Simulation summary

Within DFT (PBEsol), Sb₂SnZn (R3m) is found to have an average volume per atom of 30.9 Å³ per atom.
V3W5 (P4/mmm) was studied in SCAN+rVV10, where its average volume per atom equals 14.6 Å³ per atom.
AlSe₄W (Cmmm) was studied in SOGGA, where its average volume per atom equals 21.6 Å³ per atom.
Within LAK, PtCu2Al (F-43m) is found to have an average volume per atom of 13.5 Å³ per atom.
Within PBEsol+U, NdNiSi3 (I4mm) is found to have an average volume per atom of 16.1 Å³ per atom.
Within DFT (PBEsol), Ti3PtZn2 (P4mm) is found to have an average volume per atom of 15.2 Å³ per atom.
Within MACE-MPA-0 (machine-learned potential), GaLaSi (Pmmm) is found to have an average volume per atom of 22.5 Å³ per atom.
KLiS (P6̄m2) was studied in r2SCAN meta-GGA, where its average volume per atom equals 22.9 Å³ per atom.